When chalcopyrite cadmium silicon arsenide (I-42d, No. 122) is calculated with QSGW with the vertex, the band gap by QSGW with the vertex is 1.56 eV and the least direct gap by QSGW with the vertex is 1.56 eV. Experimentally, CdSiAs2 (I-42d) has a band gap of 1.55 eV (chalcopyrite) and a band gap of 1.52 eV.